Simulation summary

We ran strained cells' stresses (r2SCAN) on BeLi6O4 (Fd-3m) (temperature: 300, bands: hse06, carriers: holes, doping: 19) and found that its longitudinal modulus CL as entered in AMSET is 180 GPa.
We ran PBEsol, at 300 K with vibrations on HfZr2 (P6/mmm) and found that its PBEsol volume at 300 K including vibrational effects is 21.98 Å³/atom.